Computed values

Sr3In2Ge3O12 [Ia-3d], (110) surface | r2SCAN+rVV10 | ionization potential 5.38 eV
Co3NbTa2Si3 [Imm2], (1 0 0) slab, no spin | r2SCAN | ionization potential 4.37 eV
Ti2Te3 [R-3] | r2SCAN+rVV10 | modulus of rigidity (G) 41 GPa | E-modulus 96 GPa
Pb2Pt3Pd3Si [P-62m], (10-10) slab, slab: large | the study of adsorption in BEEF-vdW (on RPBE's structures) | standard deviation of the oxygen adsorption energy over the BEEF-vdW ensemble 0.22 eV | BEEF-vdW uncertainty in the adsorption energy of OH 0.20 eV | BEEF-vdW ensemble spread of the difference between the O* and OH* binding energies 0.11 eV